Computed values

Calculations on Sc6O (space group P-31m, no. 162) (uniaxially strained by -1.5% along [0001]) with r2SCAN+D3(BJ)-ATM yield a volume of 20.5 Å³ per atom.